First-principles data

* threefold-coordinated Si atom bonded to two Si and one O, close to the interface of Hf0.5Zr0.5O2/SiO2 on Si(001), 0.5 Å into the Si from interface 4, the lower (001) face of Si against SiO2, total charge 0, reaction: Si• + H2 → Si-H + H: r2SCAN + transition-state theory with a kT/h prefactor (remark: one path at one site in one model; the released atom ends up bonded, not free; the same calculation in HSE06 missed its lab check) log10(k_f/s⁻¹) with zero-point energy correction at 125 °C 1.1, log10(k_f/s⁻¹) with zero-point energy correction at 400 °C 6.1, log10 k_−1 (k_−1 in s⁻¹, reverse step, ZPE-corrected) at 125 °C -2.8, log10 k_−1 (k_−1 in s⁻¹, reverse step, ZPE-corrected) at 400 °C 3.9
* a regular Zn-O bond near the interface of amorphous Al2O3 on amorphous InGaZn4O7, 0.1 Å into the amorphous InGaZn4O7 from interface 2, total charge 0, reaction: Zn-O + H2 → Zn-H + H-O: RPBE + transition-state theory with a kT/h prefactor (remark: one path at one site in one model; not checked against measurements) log10(k_f/s⁻¹) with zero-point energy correction at 125 °C 1.9, log10(k_f/s⁻¹) with zero-point energy correction at 400 °C 6.6, log10 k_−1 (k_−1 in s⁻¹, reverse step, ZPE-corrected) at 125 °C 2.5, log10 k_−1 (k_−1 in s⁻¹, reverse step, ZPE-corrected) at 400 °C 7.0
* vacant O site near the boundary between non-crystalline HfO2 and non-crystalline In3GaZn2O8, 2.0 Å into the amorphous In3GaZn2O8 from interface 2, total charge +1, reaction: H in the O vacancy → the vacancy + H on a nearby anion: HISS + transition-state theory with a kT/h prefactor (remark: one path at one site in one model; may include a change elsewhere in the stack; not checked against measurements) log10(k_f/s⁻¹) with zero-point energy correction at 125 °C -6.8, log10(k_f/s⁻¹) with zero-point energy correction at 400 °C 1.5, log10 k_−1 (k_−1 in s⁻¹, reverse step, ZPE-corrected) at 125 °C 1.2, log10 k_−1 (k_−1 in s⁻¹, reverse step, ZPE-corrected) at 400 °C 6.2
* near-interface Si dangling-bond defect backed by one N and two C at nitrided SiO2 on 4H-SiC(11-20), 0.6 Å into the 4H-SiC from interface 1, total charge 0, reaction: Si-H + H2O → Si-OH + H2: r2SCAN + transition-state theory with a kT/h prefactor (remark: one path at one site in one model; not checked against measurements) log10(k_f/s⁻¹) with zero-point energy correction at 125 °C 1.3, log10(k_f/s⁻¹) with zero-point energy correction at 400 °C 6.3, log10 k_−1 (k_−1 in s⁻¹, reverse step, ZPE-corrected) at 125 °C -5.6, log10 k_−1 (k_−1 in s⁻¹, reverse step, ZPE-corrected) at 400 °C 2.2
* SiO2 on fully strained Si0.75Ge0.25(110) (a_∥ = a_Si), Si dangling bond (backed by three Si, a centre of the Pb family) near the interface, 0.7 Å into the Si0.75Ge0.25 from interface 2, total charge +1, reaction: Si-H + H on an anion → bare Si + H2: r2SCAN + transition-state theory with a kT/h prefactor (remark: one path at one site in one model; the H2 is bound to the site; the same calculation in HSE06 missed its lab check) log10(k_f/s⁻¹) with zero-point energy correction at 125 °C 8.9, log10(k_f/s⁻¹) with zero-point energy correction at 400 °C 10.8
* a Si dangling bond (backed by three Si) near the interface of Al2O3 on Si(001), 0.5 Å into the Si from interface 2, the lower (001) face of Si against Al2O3, total charge 0, reaction: Si• + H2 → Si-H + H: r2SCAN + transition-state theory with a kT/h prefactor (remark: one path at one site in one model; the released atom ends up bonded, not free; the same calculation in HSE06 missed its lab check) log10(k_f/s⁻¹) with zero-point energy correction at 125 °C 2.4, log10(k_f/s⁻¹) with zero-point energy correction at 400 °C 6.9, log10 k_−1 (k_−1 in s⁻¹, reverse step, ZPE-corrected) at 125 °C 3.2, log10 k_−1 (k_−1 in s⁻¹, reverse step, ZPE-corrected) at 400 °C 7.4
* SiO2/Si(001) (model 4), Si dangling bond (backed by three Si, a centre of the Pb family) near the interface, 1.3 Å into the Si from interface 1, total charge 0, reaction: Si• + H2 → Si-H + H: HSE06 + transition-state theory with a kT/h prefactor (remark: one path at one site in one model; the released atom ends up bonded, not free; this method missed its lab check) log10(k_f/s⁻¹) with zero-point energy correction at 125 °C 7.0, log10(k_f/s⁻¹) with zero-point energy correction at 400 °C 9.7, log10 k_−1 (k_−1 in s⁻¹, reverse step, ZPE-corrected) at 125 °C 8.8, log10 k_−1 (k_−1 in s⁻¹, reverse step, ZPE-corrected) at 400 °C 10.7
* regular O atom near the a-HfO2/a-InGaZn4O7 interface, 2.0 Å into the amorphous InGaZn4O7 from interface 2, total charge +1, reaction: O-H → H on another O, sought towards the channel's middle: HSE06 + transition-state theory with a kT/h prefactor (remark: one path at one site in one model; the reactants have a lower arrangement; not checked against measurements) log10(k_f/s⁻¹) with zero-point energy correction at 125 °C 3.0, log10(k_f/s⁻¹) with zero-point energy correction at 400 °C 7.3